Calculated properties

Compound; Space group; System; Theory; Remark; Result
HfSnGe2O8; Cmmm; -; HISS; -; "calculated widest gap near the Fermi level 5.059 eV; calculated gap between filled and empty levels 5.059 eV"
Cs5Br3I2; C2/m; neutral Br monovacancy (5-fold site), supercell size: 30 atoms; r2SCAN+D3(BJ)-ATM; -; "calculated widest gap near the Fermi level 3.780 eV; calculated gap between filled and empty levels 0.306 eV"
lead cadmium sulfide Pb3CdS4; Imm2; -; B1WC; -; "calculated widest gap near the Fermi level 1.575 eV; calculated gap between filled and empty levels 1.575 eV"
indium gallium aluminum phosphide InGa2AlP4; I-4; -; HSE06; -; "calculated widest gap near the Fermi level 2.344 eV; calculated gap between filled and empty levels 2.344 eV"
Ba12Sr3P2Te13; Fmm2; close pair; r2SCAN+D4; doubtful: the cells may be in different spin or electronic states, so their differences needn't come from the stated change; calculated widest gap near the Fermi level 1.079 eV
Ga4AlP3As2; Cm; Ge replacing As (next to 4 Ga), 1/6 substitution; vdW-DF-C09; -; "calculated widest gap near the Fermi level 1.186 eV; calculated gap between filled and empty levels 0.000 eV"
GaAl2P2Sb; Imm2; -; GGA-PBEsol; -; "calculated widest gap near the Fermi level 0.697 eV; calculated gap between filled and empty levels 0.697 eV"
phosphorus pentasulfide (P2S5); C2/c; Se replacing S (site 2 of 3), 1/40 substitution; LDA; -; "calculated widest gap near the Fermi level 1.556 eV; calculated gap between filled and empty levels 1.556 eV"